Computed values

Q: What does r2SCAN+D3(BJ) give for rhombohedral Ba2AuN in R3m (remark: doubtful: it includes the strain energy of another functional's geometry)?
A: The formation energy is -0.66 eV per atom.

Task: estimate the PET-OMat-S (machine-learned potential) result for BaSi2 in P4332.
Answer: formation energy -0.30 eV per atom
As measured, BaSi2 (Pnma) has a formation enthalpy of -36.6 kcal/mol (298 K).